Simulation summary

## ScTaO₄ (scandium tantalum oxide) in Cmc2₁, orthorhombic, +2.4% [100] uniaxial strain
r2SCAN meta-GGA results
cell length a: 3.823 Å
cell length b: 15.39 Å
c: 5.212 Å
density ρ: 6.277 g/cm3
average nearest-neighbor distance ⟨dNN⟩: 1.968 Å
shortest center-to-vertex distance in the Sc coordination polyhedron: 2.091 Å